DFT results

| Compound | Space group | System | Functional | ΔEm for migration in the (0 0 1) plane [eV] | Highest transition-state energy among solute hops [eV] | Upper bound on the 3D migration barrier [eV] |
|---|---|---|---|---|---|---|
| 4H-SiC | No. 186 | Si-vacancy-assisted migration of Si-site Ge, -2 charge state, unpaired electrons: 2 | DFT-r2SCAN | 3.04 | 2.85 | 4.13 |